Relaxed structures from a DFT study of Co on Zr's site in free-standing monolayer 1T-ZrS2

They can include metastable forms and reference structures, such as a clean host or a free molecule. Learned potentials proposed many of the starting structures, and made any amorphous part.

A slab (CoS72Zr35, charge +1), relaxed in r2SCAN+rVV10:
108
Lattice="22.0701 0 0 -11.035 19.1132 0 0 0 19" pbc="T T F"
S 5.511 1.104 7.843
S -7.407 16.86 7.928
S -3.653 16.992 7.931
S 1.534 1.088 8.026
S 9.182 1.073 7.989
S 12.888 1.07 8.033
S -0.045 4.294 8.038
S 3.634 4.276 8.023
S 7.327 4.267 8.029
S 11.019 4.265 8.048
S 18.381 4.271 8.048
S -3.677 10.591 8.037
S -5.533 13.736 7.997
S -1.81 13.794 7.996
S 0.036 16.995 8.007
S 16.59 1.061 8.07
S 20.26 1.088 8.082
S 14.7 4.263 8.052
S -1.838 7.438 8.065
S 12.853 7.444 8.099
S 16.539 7.431 8.061
S 1.829 7.452 8.075
S 5.509 7.463 8.094
S 9.182 7.457 8.106
S 0.022 10.62 8.054
S 3.704 10.642 8.105
S 14.689 10.579 8.072
S 12.836 13.72 8.079
S 1.886 13.813 8.064
S 3.747 16.995 8.08
S 11.02 10.642 8.172
S 7.381 10.669 8.155
S 5.58 13.84 8.151
S 7.528 16.954 8.244
S 9.246 13.958 8.307
S 11.251 17.403 8.659
Zr 3.668 0.054 9.072
Zr -5.46 15.935 9.319
Zr 7.356 0.002 9.402
Zr 11.047 0.014 9.441
Zr 1.762 3.153 9.43
Zr 5.467 3.21 9.43
Zr -3.643 12.736 9.423
Zr -1.813 15.924 9.412
Zr 14.746 0.033 9.502
Co -0.205 0.356 9.5
Zr -1.829 3.174 9.501
Zr 9.171 3.182 9.454
Zr 12.868 3.187 9.48
Zr 16.559 3.198 9.477
Zr -3.664 6.35 9.503
Zr -0.011 6.375 9.526
Zr 3.637 6.363 9.499
Zr 7.337 6.37 9.512
Zr 11.025 6.35 9.527
Zr 14.71 6.36 9.515
Zr -5.484 9.501 9.503
Zr -1.825 9.557 9.49
Zr 1.844 9.566 9.521
Zr -7.28 12.612 9.503
Zr 0.026 12.743 9.474
Zr 3.697 12.765 9.545
Zr -9.034 15.653 9.505
Zr 1.853 15.947 9.488
Zr 18.465 0.052 9.571
Zr 9.188 9.534 9.589
Zr 12.865 9.523 9.578
Zr 5.503 9.556 9.558
Zr 7.359 12.747 9.596
Zr 5.525 15.986 9.568
Zr 11.004 12.697 9.684
Zr 9.157 15.964 9.931
S -9.665 18.071 10.349
S -5.672 18.087 10.695
S 3.627 1.961 10.756
S 7.296 2.088 10.847
S -3.689 14.894 10.83
S -1.894 18.058 10.844
S -0.034 2.111 10.919
S 11.003 2.114 10.895
S 14.705 2.143 10.927
S 1.825 5.278 10.932
S 5.481 5.253 10.92
S 9.166 5.274 10.935
S 12.863 5.291 10.948
S 16.55 5.311 10.941
S -3.667 8.508 10.945
S -5.468 11.684 10.933
S -1.836 11.708 10.903
S -7.26 14.858 10.928
S -0.012 14.892 10.895
S 1.818 18.075 10.906
S 18.38 2.186 10.964
S -1.85 5.331 10.956
S -0.003 8.517 10.952
S 3.667 8.489 10.968
S 7.336 8.466 10.993
S 11.031 8.465 11.005
S 14.738 8.481 10.967
S 1.834 11.705 10.952
S 5.517 11.699 11.01
S 12.943 11.659 11.007
S 3.678 14.902 10.969
S 5.517 18.103 10.977
S 9.326 18.328 10.979
S 9.182 11.66 11.07
S 11.173 14.843 11.078
S 7.323 14.892 11.157

A slab (CoS72Zr35, charge +1, net moment 2 μB), relaxed in r2SCAN+rVV10:
108
Lattice="22.0701 0 0 -11.035 19.1132 0 0 0 19" pbc="T T F"
S 1.792 1.135 7.623
S 5.563 1.097 7.706
S -0.111 4.279 7.814
S 3.722 4.307 7.771
S 1.84 7.462 7.845
S -1.825 13.805 7.85
S -7.438 16.866 7.805
S -3.655 17 7.808
S 9.204 1.072 7.888
S 7.373 4.266 7.877
S -1.885 7.433 7.886
S 5.543 7.47 7.905
S -3.704 10.594 7.886
S 0.005 10.63 7.867
S 3.709 10.657 7.925
S -5.552 13.748 7.868
S 1.88 13.829 7.93
S 0.039 17.004 7.902
S 12.91 1.069 7.975
S 14.732 4.235 8.014
S 18.348 4.226 7.972
S 11.053 4.26 7.956
S 12.873 7.441 8.004
S 16.529 7.415 7.954
S 9.213 7.462 7.97
S 14.682 10.589 7.956
S 7.391 10.675 8.014
S 12.82 13.751 7.983
S 3.763 16.992 8.036
S 20.217 0.991 8.149
S 11.03 10.663 8.061
S 5.572 13.876 8.061
S 16.673 1.004 8.159
S 9.218 13.992 8.272
S 7.524 17.007 8.35
S 11.153 17.446 8.731
Zr 3.685 0.07 8.914
Co 0.048 0.572 9.144
Zr 1.829 3.186 9.058
Zr -5.463 15.944 9.195
Zr 7.36 0.003 9.294
Zr 5.502 3.214 9.257
Zr 9.186 3.185 9.341
Zr 0.005 6.385 9.27
Zr 3.658 6.379 9.286
Zr 7.349 6.379 9.35
Zr -1.826 9.561 9.306
Zr 1.842 9.569 9.311
Zr -3.653 12.74 9.274
Zr 0.017 12.746 9.312
Zr -1.818 15.926 9.285
Zr 11.046 0.008 9.357
Zr 12.87 3.185 9.425
Zr 20.199 3.234 9.392
Zr 11.03 6.359 9.42
Zr 14.71 6.357 9.443
Zr 18.387 6.374 9.389
Zr -5.498 9.519 9.378
Zr 5.509 9.562 9.383
Zr 14.771 12.635 9.388
Zr 3.685 12.751 9.404
Zr -9.037 15.699 9.406
Zr 1.842 15.943 9.392
Zr 14.741 0.02 9.451
Zr 16.548 3.166 9.486
Zr 9.189 9.544 9.456
Zr 12.861 9.536 9.471
Zr 7.355 12.748 9.485
Zr 10.99 12.722 9.58
Zr 5.501 15.948 9.575
Zr 7.411 19.08 9.885
Zr 9.092 15.964 10.051
S -9.69 18.132 10.329
S 3.6 2.012 10.543
S -5.662 18.097 10.568
S 0.074 2.141 10.668
S 7.288 2.109 10.721
S 1.835 5.252 10.653
S 5.473 5.267 10.735
S 0.004 8.494 10.736
S -1.842 11.692 10.738
S -3.699 14.887 10.696
S -1.897 18.045 10.739
S 10.991 2.114 10.812
S 9.158 5.287 10.809
S -1.792 5.353 10.799
S -3.649 8.515 10.802
S 3.652 8.476 10.764
S 7.325 8.465 10.836
S -5.467 11.69 10.8
S 1.811 11.672 10.782
S -7.253 14.875 10.811
S -0.038 14.864 10.768
S 1.786 18.051 10.834
S 14.685 2.137 10.901
S 12.859 5.305 10.869
S 16.571 5.346 10.873
S 11.026 8.475 10.889
S 14.745 8.5 10.862
S 5.483 11.657 10.866
S 12.945 11.668 10.898
S 3.615 14.845 10.893
S 18.434 2.269 10.987
S 9.177 11.644 10.957
S 11.212 14.847 11.007
S 5.389 18.043 11.043
S 7.22 14.77 11.138
S 9.006 18.017 11.377

A slab (CoS72Zr35, charge +1), relaxed in r2SCAN+rVV10:
108
Lattice="22.0701 0 0 -11.035 19.1132 0 0 0 19" pbc="T T F"
S 5.546 1.089 8.021
S 3.715 4.26 8.022
S 18.269 4.321 7.959
S 12.876 13.66 7.959
S 7.365 16.995 8.023
S 1.67 0.965 8.086
S 20.423 1.018 8.098
S 9.189 1.055 8.105
S 12.874 1.069 8.103
S 16.551 1.085 8.065
S 0.019 4.216 8.061
S 7.414 4.281 8.065
S 11.057 4.265 8.114
S 14.708 4.272 8.127
S -1.851 7.427 8.135
S 1.834 7.42 8.116
S 5.508 7.432 8.105
S 9.221 7.443 8.115
S -3.687 10.614 8.146
S 0.002 10.621 8.129
S 3.671 10.621 8.118
S 7.363 10.615 8.104
S 11.053 10.601 8.126
S -5.529 13.797 8.134
S -1.837 13.805 8.129
S 1.835 13.802 8.129
S 5.514 13.818 8.096
S 9.215 13.792 8.065
S -7.376 17.023 8.061
S -3.693 16.992 8.115
S -0.002 16.982 8.118
S 3.688 16.98 8.096
S 11.092 17.178 8.099
S 12.887 7.44 8.16
S 16.548 7.437 8.153
S 14.715 10.612 8.152
Zr 20.025 3.255 9.174
Zr 12.83 15.714 9.173
Zr 18.513 0.016 9.43
Zr 3.692 0.092 9.351
Zr 1.925 3.154 9.353
Zr 9.269 16.023 9.43
Co 10.974 19.08 9.408
Zr 5.556 3.208 9.472
Zr 9.205 3.189 9.533
Zr 12.855 3.178 9.55
Zr 7.364 6.378 9.534
Zr 5.527 9.581 9.536
Zr 7.359 12.795 9.507
Zr 5.565 15.956 9.545
Zr 0.025 19.11 9.535
Zr 3.726 19.09 9.506
Zr 16.483 3.154 9.558
Zr 0.007 6.335 9.553
Zr -3.691 6.425 9.607
Zr 3.686 6.392 9.558
Zr 11.042 6.375 9.585
Zr 14.706 6.367 9.613
Zr 9.18 9.544 9.551
Zr -1.816 9.562 9.554
Zr 1.842 9.551 9.558
Zr 12.867 9.552 9.613
Zr 16.55 9.555 9.587
Zr -7.316 12.705 9.606
Zr 10.973 12.698 9.558
Zr -3.663 12.76 9.554
Zr 0.014 12.751 9.589
Zr 3.69 12.756 9.561
Zr -1.843 15.934 9.557
Zr 1.856 15.932 9.56
Zr -5.547 15.952 9.552
Zr -3.657 19.11 9.557
S 18.491 2.17 10.849
S 11.124 14.928 10.848
S 9.336 18.132 10.808
S 3.74 2.16 10.866
S -1.842 5.151 10.883
S 1.832 5.193 10.926
S -7.496 14.943 10.882
S 7.43 14.912 10.93
S -5.623 18.104 10.925
S 5.594 18.092 10.929
S 0.47 1.46 11.038
S 7.352 2.135 10.955
S 11.037 2.119 10.985
S 14.726 2.103 10.988
S 5.525 5.3 10.955
S 9.186 5.303 10.989
S 12.868 5.293 11.023
S 16.567 5.285 11.004
S -3.663 8.49 11.031
S 0.003 8.457 10.991
S 3.682 8.478 10.991
S 7.353 8.499 10.986
S 11.018 8.498 11.023
S 14.722 8.5 11.041
S -5.515 11.696 11.03
S -1.843 11.679 11.005
S 1.851 11.673 11.002
S 5.54 11.693 10.974
S 9.185 11.702 10.988
S 12.861 11.705 11.003
S -3.711 14.889 10.99
S -0.001 14.881 11.002
S 3.71 14.885 10.982
S -1.853 18.064 10.99
S 1.86 18.066 10.974
S -9.538 18.792 11.039

A slab (CoS72Zr35, charge +1, net moment 2 μB), relaxed in r2SCAN+rVV10:
108
Lattice="22.0701 0 0 -11.035 19.1132 0 0 0 19" pbc="T T F"
S 5.483 1.045 8.048
S 16.589 1.045 8.046
S 3.647 4.224 8.049
S 7.35 4.243 8.038
S 11.036 4.241 8.036
S 14.722 4.243 8.036
S 18.425 4.225 8.047
S 9.192 7.435 8.037
S 12.88 7.435 8.036
S 11.036 10.627 8.038
S 9.201 13.842 8.048
S 12.872 13.842 8.048
S 1.671 0.964 8.149
S 9.187 1.047 8.054
S 12.885 1.047 8.054
S 20.403 0.963 8.149
S 0.002 4.246 8.066
S -1.828 7.427 8.078
S 1.831 7.427 8.079
S 5.501 7.431 8.055
S 16.571 7.431 8.054
S -3.669 10.623 8.077
S 0.002 10.618 8.086
S 3.672 10.622 8.079
S 7.351 10.634 8.055
S 14.722 10.634 8.054
S -5.516 13.815 8.079
S -1.838 13.804 8.086
S 1.841 13.803 8.087
S 5.518 13.814 8.08
S -7.356 16.989 8.066
S -3.687 16.983 8.079
S 0.001 16.979 8.077
S 3.689 16.982 8.079
S 7.358 16.988 8.065
S 11.036 17.186 8.15
Co 0.002 0 9.499
Zr 3.632 -0.001 9.498
Zr 7.341 -0.001 9.5
Zr 11.036 -0.001 9.499
Zr 14.73 0 9.498
Zr 18.438 0 9.496
Zr -1.815 3.146 9.498
Zr 1.817 3.145 9.5
Zr 5.501 3.175 9.472
Zr 9.191 3.183 9.475
Zr 12.881 3.183 9.475
Zr 16.57 3.175 9.47
Zr -3.669 6.356 9.498
Zr 0.001 6.351 9.526
Zr 3.671 6.355 9.5
Zr 7.354 6.367 9.476
Zr 11.036 6.37 9.47
Zr 14.719 6.367 9.475
Zr -5.516 9.556 9.499
Zr -1.837 9.55 9.523
Zr 1.84 9.55 9.524
Zr 5.518 9.555 9.501
Zr 9.198 9.561 9.476
Zr 12.874 9.562 9.476
Zr -3.682 12.745 9.524
Zr 0.001 12.741 9.53
Zr 3.684 12.745 9.525
Zr -7.363 12.755 9.499
Zr 7.366 12.754 9.5
Zr 11.036 12.761 9.472
Zr -5.533 15.937 9.527
Zr -1.843 15.929 9.524
Zr 1.845 15.929 9.524
Zr 5.535 15.937 9.526
Zr -9.217 15.966 9.499
Zr 9.219 15.966 9.498
S 0.001 1.927 10.846
S -9.365 18.148 10.847
S 9.369 18.15 10.844
S 3.678 2.122 10.932
S 7.348 2.129 10.92
S 11.036 2.132 10.921
S 14.725 2.129 10.919
S 18.394 2.122 10.93
S -1.835 5.269 10.949
S 5.519 5.297 10.921
S 9.197 5.308 10.913
S 12.876 5.308 10.913
S 16.554 5.297 10.919
S -3.685 8.478 10.944
S 3.687 8.478 10.946
S 7.366 8.49 10.922
S 11.037 8.494 10.913
S 14.707 8.49 10.921
S -5.534 11.681 10.944
S 5.537 11.681 10.946
S 9.207 11.685 10.921
S 12.866 11.685 10.92
S 11.036 14.866 10.932
S -1.848 18.065 10.945
S 1.851 18.066 10.944
S 5.555 18.068 10.949
S 1.837 5.269 10.951
S 0.001 8.485 10.962
S -1.843 11.677 10.963
S 1.845 11.677 10.964
S -7.388 14.887 10.95
S -3.685 14.87 10.962
S 0.001 14.871 10.964
S 3.687 14.87 10.962
S 7.391 14.889 10.951
S -5.552 18.068 10.95

A slab (CoS72Zr35, charge +1, net moment 4 μB), relaxed in r2SCAN+rVV10:
108
Lattice="22.0701 0 0 -11.035 19.1132 0 0 0 19" pbc="T T F"
S 1.756 1.165 7.726
S 5.535 1.092 7.759
S 3.702 4.296 7.842
S 9.187 1.067 7.916
S -0.084 4.286 7.884
S 7.357 4.257 7.915
S -1.874 7.437 7.927
S 1.837 7.465 7.887
S 5.542 7.468 7.93
S -3.7 10.597 7.928
S 0.005 10.63 7.905
S 3.706 10.653 7.944
S -5.547 13.747 7.914
S -1.831 13.803 7.89
S 1.873 13.824 7.945
S -7.421 16.866 7.855
S -3.667 16.994 7.858
S 0.026 17 7.924
S 12.891 1.068 7.979
S 14.726 4.239 8.017
S 18.371 4.233 7.989
S 11.044 4.255 7.973
S 12.875 7.435 8.021
S 16.536 7.415 7.98
S 9.21 7.452 7.988
S 14.691 10.587 7.988
S 7.393 10.667 8.019
S 12.826 13.737 8.005
S 5.573 13.861 8.044
S 3.75 16.991 8.021
S 16.633 1.021 8.12
S 20.164 1.035 8.062
S 11.035 10.647 8.071
S 9.236 13.975 8.248
S 7.534 16.991 8.286
S 11.191 17.388 8.654
Zr 3.684 0.048 8.993
Co -0.029 0.639 9.142
Zr 1.821 3.225 9.199
Zr 5.494 3.211 9.315
Zr 0.007 6.403 9.326
Zr 3.667 6.393 9.319
Zr -1.826 9.567 9.347
Zr 1.848 9.578 9.348
Zr -3.653 12.741 9.327
Zr 0.018 12.75 9.344
Zr -5.48 15.933 9.255
Zr -1.825 15.924 9.324
Zr -3.68 19.11 9.329
Zr 11.043 0.004 9.377
Zr 14.737 0.017 9.44
Zr -1.866 3.245 9.432
Zr 9.179 3.181 9.368
Zr 12.864 3.181 9.431
Zr 7.35 6.376 9.379
Zr 11.029 6.356 9.437
Zr 18.385 6.379 9.414
Zr -5.498 9.521 9.412
Zr 5.515 9.569 9.4
Zr 14.768 12.636 9.426
Zr 3.692 12.756 9.413
Zr 13.006 15.688 9.443
Zr 1.842 15.943 9.397
Zr 16.543 3.165 9.474
Zr 14.709 6.354 9.462
Zr 9.191 9.541 9.465
Zr 12.863 9.53 9.491
Zr 7.367 12.754 9.478
Zr 5.513 15.948 9.533
Zr 10.994 12.711 9.585
Zr 7.412 19.075 9.78
Zr 9.134 15.968 9.998
S -9.701 18.094 10.297
S 3.611 2.006 10.621
S -5.665 18.094 10.63
S 1.846 5.304 10.729
S -3.69 14.883 10.747
S 7.294 2.104 10.761
S 10.996 2.112 10.83
S 0.077 2.171 10.773
S 5.478 5.277 10.776
S 9.161 5.285 10.833
S -1.799 5.35 10.841
S -3.649 8.508 10.837
S 0.009 8.509 10.784
S 3.664 8.492 10.795
S -5.469 11.681 10.841
S -1.834 11.693 10.782
S 1.825 11.684 10.808
S -0.024 14.869 10.794
S -1.896 18.047 10.773
S 1.794 18.051 10.841
S 14.69 2.13 10.897
S 12.86 5.297 10.883
S 16.57 5.33 10.884
S 7.328 8.469 10.855
S 11.024 8.469 10.904
S 14.744 8.49 10.886
S 5.495 11.671 10.87
S 12.937 11.656 10.921
S -7.259 14.865 10.855
S 3.639 14.859 10.884
S 18.43 2.235 10.963
S 9.172 11.644 10.959
S 11.19 14.817 11.038
S 5.419 18.045 10.996
S 7.246 14.795 11.1
S 9.044 18.059 11.274

A slab (CoS72Zr35, charge +2, net moment 1 μB), relaxed in HSE06:
108
Lattice="22.0655 0 0 -11.0328 19.1093 0 0 0 19" pbc="T T F"
S 1.697 0.982 8.031
S 5.583 1.101 7.955
S 3.742 4.284 7.958
S 7.428 4.289 8.038
S 18.239 4.329 7.968
S 12.868 13.632 7.965
S 7.357 16.988 8
S 20.406 1.038 8.135
S 9.196 1.061 8.08
S 12.868 1.079 8.09
S 16.534 1.097 8.056
S -0.011 4.197 8.056
S 11.058 4.27 8.115
S 14.696 4.275 8.141
S -1.868 7.421 8.122
S 1.829 7.418 8.085
S 5.516 7.433 8.081
S 9.226 7.441 8.115
S -3.699 10.603 8.138
S -0.009 10.612 8.104
S 3.667 10.61 8.09
S 7.367 10.604 8.09
S 11.05 10.589 8.139
S -5.539 13.78 8.119
S -1.846 13.795 8.103
S 1.825 13.793 8.094
S 5.511 13.799 8.062
S 9.217 13.77 8.054
S -7.404 17.002 8.051
S -3.693 16.985 8.082
S -0.01 16.98 8.089
S 3.673 16.983 8.062
S 11.1 17.154 8.134
S 12.881 7.436 8.176
S 16.529 7.434 8.162
S 14.703 10.596 8.16
Zr 19.981 3.302 9.201
Zr 12.85 15.653 9.197
Zr 3.759 0.114 9.258
Zr 1.978 3.197 9.263
Co 10.986 19.082 9.332
Zr 18.406 0.001 9.417
Zr 5.592 3.229 9.427
Zr 9.202 15.937 9.416
Zr 9.213 3.19 9.516
Zr 0.004 6.343 9.508
Zr 3.69 6.409 9.519
Zr 7.369 6.384 9.517
Zr 1.831 9.55 9.522
Zr -1.822 9.561 9.532
Zr 5.518 9.572 9.507
Zr 3.671 12.741 9.517
Zr -3.663 12.751 9.531
Zr 7.338 12.757 9.478
Zr -5.537 15.942 9.502
Zr -1.847 15.92 9.519
Zr 1.837 15.918 9.517
Zr 5.525 15.93 9.479
Zr -3.637 19.101 9.517
Zr 0.017 19.102 9.506
Zr 3.685 19.086 9.479
Zr 12.843 3.182 9.553
Zr 16.453 3.167 9.575
Zr -3.709 6.444 9.601
Zr 11.035 6.371 9.593
Zr 14.69 6.368 9.629
Zr 9.178 9.531 9.552
Zr 12.86 9.538 9.628
Zr 16.543 9.551 9.588
Zr -7.307 12.676 9.597
Zr 0.004 12.742 9.551
Zr 10.969 12.666 9.572
S 9.337 18.13 10.721
S 3.742 2.159 10.779
S 18.463 2.158 10.838
S 11.101 14.91 10.835
S 7.341 2.132 10.91
S -1.845 5.168 10.87
S 1.84 5.179 10.864
S 5.518 5.291 10.911
S 5.526 11.69 10.936
S -7.479 14.928 10.866
S -3.716 14.89 10.949
S 3.702 14.877 10.929
S 7.401 14.905 10.895
S 1.853 18.05 10.936
S -5.628 18.113 10.859
S -1.857 18.054 10.95
S 5.576 18.066 10.895
S 0.508 1.448 11.012
S 11.023 2.107 10.964
S 14.707 2.085 10.976
S 9.172 5.295 10.972
S 12.856 5.285 11.025
S 16.561 5.285 11.004
S 0.004 8.447 10.952
S -3.661 8.494 11.019
S 3.675 8.474 10.952
S 7.337 8.493 10.964
S 11.005 8.492 11.024
S 14.717 8.498 11.045
S -5.508 11.694 11.017
S -1.843 11.676 10.972
S 1.845 11.668 10.959
S 9.16 11.695 10.975
S 12.858 11.7 11.001
S -0.006 14.874 10.958
S -9.517 18.819 11.004

A slab (CoS72Zr35, charge +2, net moment 3 μB), relaxed in HSE06:
108
Lattice="22.0655 0 0 -11.0328 19.1093 0 0 0 19" pbc="T T F"
S 1.746 1.132 7.618
S 5.552 1.107 7.656
S -0.108 4.27 7.747
S 3.754 4.317 7.691
S -3.668 17.003 7.743
S 9.199 1.082 7.836
S 7.381 4.273 7.84
S -1.894 7.424 7.812
S 1.855 7.465 7.767
S -3.717 10.585 7.824
S 0.004 10.626 7.786
S -5.569 13.743 7.816
S -1.834 13.802 7.773
S -7.479 16.888 7.794
S 0.035 17.005 7.834
S 12.91 1.075 7.931
S 18.347 4.205 7.921
S 11.061 4.266 7.929
S 16.523 7.4 7.916
S 5.561 7.474 7.857
S 14.673 10.574 7.931
S 3.723 10.656 7.866
S 1.883 13.825 7.86
S 14.741 4.23 7.991
S 12.877 7.44 7.993
S 9.225 7.468 7.953
S 7.402 10.674 7.993
S 12.818 13.729 7.963
S 5.581 13.874 8.027
S 3.769 16.985 7.991
S 16.68 0.991 8.146
S 20.19 0.964 8.099
S 11.032 10.666 8.059
S 9.214 13.994 8.285
S 7.523 17.002 8.356
S 11.118 17.433 8.734
Zr 3.733 0.086 8.894
Zr 1.888 3.283 8.959
Co 0.013 0.588 9.081
Zr -5.459 15.931 9.12
Zr 7.378 0.002 9.228
Zr 5.534 3.229 9.218
Zr 0.009 6.409 9.163
Zr 3.684 6.423 9.214
Zr -1.825 9.566 9.218
Zr 1.84 9.581 9.225
Zr -3.651 12.734 9.196
Zr 0.013 12.746 9.221
Zr -1.819 15.918 9.201
Zr 11.045 0.006 9.293
Zr 9.198 3.189 9.297
Zr -1.886 3.275 9.326
Zr 7.363 6.384 9.316
Zr 18.375 6.386 9.327
Zr 16.57 9.514 9.331
Zr 5.517 9.576 9.334
Zr 3.677 12.745 9.337
Zr 1.831 15.937 9.314
Zr 14.722 0.013 9.398
Zr 12.866 3.185 9.387
Zr 11.035 6.359 9.4
Zr 14.707 6.351 9.421
Zr 9.191 9.537 9.441
Zr 14.776 12.612 9.355
Zr -9.025 15.654 9.367
Zr 16.535 3.158 9.463
Zr 12.863 9.527 9.462
Zr 7.35 12.743 9.464
Zr 5.472 15.925 9.543
Zr 10.981 12.702 9.579
Zr 7.359 19.042 9.895
Zr 9.054 15.948 10.07
S -9.778 18.15 10.302
S 3.592 2.047 10.472
S -5.657 18.097 10.505
S 0.113 2.134 10.592
S 1.834 5.259 10.562
S 0.006 8.488 10.639
S -1.84 11.687 10.647
S -3.703 14.885 10.611
S 7.289 2.102 10.661
S -1.763 5.345 10.721
S 5.465 5.277 10.675
S -3.628 8.504 10.731
S 3.639 8.476 10.691
S -5.446 11.681 10.741
S 1.797 11.667 10.695
S -0.049 14.855 10.678
S -1.9 18.032 10.662
S 10.99 2.103 10.756
S 9.156 5.28 10.767
S 12.864 5.294 10.835
S 16.592 5.341 10.824
S 7.314 8.464 10.796
S 14.761 8.494 10.826
S 5.461 11.651 10.814
S 3.588 14.833 10.83
S -7.241 14.865 10.756
S 1.774 18.036 10.764
S 14.683 2.125 10.855
S 18.468 2.273 10.925
S 11.027 8.468 10.866
S 9.168 11.639 10.938
S 12.954 11.666 10.872
S 11.222 14.867 10.965
S 5.353 18.023 11.014
S 7.181 14.751 11.122
S 8.955 17.999 11.382

A slab (CoS72Zr35, charge +2, net moment 3 μB), relaxed in HSE06:
108
Lattice="22.0655 0 0 -11.0328 19.1093 0 0 0 19" pbc="T T F"
S 1.827 1.054 7.876
S 5.644 1.112 7.893
S 3.786 4.331 7.894
S 7.465 4.31 8.032
S 18.216 4.328 8.043
S 12.856 13.611 8.043
S 9.219 1.068 8.095
S 12.877 1.087 8.147
S -0.056 4.19 8.052
S 1.826 7.428 8.083
S 5.535 7.449 8.095
S -0.016 10.611 8.127
S 3.671 10.616 8.12
S 7.38 10.608 8.147
S -1.85 13.789 8.126
S 1.827 13.794 8.133
S 5.513 13.806 8.128
S -7.433 16.965 8.053
S -3.686 16.976 8.083
S -0.003 16.979 8.119
S 3.681 16.98 8.128
S 7.371 16.994 8.145
S 20.335 1.033 8.202
S 16.557 1.083 8.178
S 11.08 4.28 8.167
S 14.707 4.272 8.227
S -1.889 7.42 8.154
S 16.52 7.43 8.232
S 9.247 7.455 8.167
S -3.712 10.596 8.18
S 11.054 10.6 8.227
S 14.695 10.591 8.232
S -5.551 13.763 8.153
S 9.217 13.796 8.177
S 11.062 17.093 8.201
S 12.89 7.442 8.256
Zr 3.77 0.145 9.134
Zr 2.011 3.192 9.134
Zr 19.966 3.321 9.266
Zr 12.859 15.63 9.267
Co 10.898 19.031 9.307
Zr 5.612 3.24 9.369
Zr 9.22 3.188 9.538
Zr 0.015 6.34 9.504
Zr 3.693 6.404 9.511
Zr 7.372 6.389 9.538
Zr 1.83 9.547 9.537
Zr 5.515 9.568 9.541
Zr 7.332 12.746 9.543
Zr -1.85 15.92 9.537
Zr -5.535 15.951 9.504
Zr -3.64 19.104 9.511
Zr 0.011 19.1 9.541
Zr 3.673 19.085 9.543
Zr 12.842 3.183 9.625
Zr 9.178 9.529 9.625
Zr -1.821 9.559 9.56
Zr 0 12.739 9.577
Zr 3.664 12.733 9.563
Zr -3.665 12.752 9.56
Zr 1.827 15.915 9.563
Zr 5.504 15.916 9.566
Zr 9.164 15.936 9.62
Zr 7.35 19.077 9.621
Zr 16.447 3.16 9.676
Zr 11.035 6.37 9.658
Zr 14.69 6.368 9.715
Zr -3.71 6.45 9.664
Zr 12.861 9.537 9.715
Zr 16.544 9.551 9.651
Zr -7.301 12.67 9.664
Zr 10.961 12.662 9.676
S 3.735 2.156 10.692
S 1.857 5.147 10.813
S -5.646 18.143 10.813
S 0.512 1.443 10.939
S 7.321 2.139 10.897
S 18.479 2.184 10.94
S -1.822 5.186 10.913
S 5.513 5.269 10.897
S -7.452 14.938 10.913
S 11.131 14.91 10.941
S -9.525 18.83 10.939
S 11.005 2.102 11.008
S 9.159 5.288 11.006
S 0.01 8.433 10.965
S 3.669 8.46 10.963
S 7.324 8.479 11.008
S -1.843 11.675 11
S 1.833 11.655 10.989
S 5.508 11.673 10.986
S -3.724 14.9 10.965
S -0.023 14.868 10.989
S 3.673 14.859 10.992
S 7.348 14.861 11.012
S 1.83 18.042 10.986
S 5.511 18.041 11.012
S -1.872 18.056 10.963
S 9.22 18.062 10.953
S 14.691 2.079 11.059
S 12.85 5.283 11.099
S 16.569 5.295 11.086
S -3.648 8.502 11.074
S 11 8.486 11.099
S 14.726 8.502 11.124
S -5.493 11.699 11.073
S 9.147 11.683 11.059
S 12.87 11.701 11.086
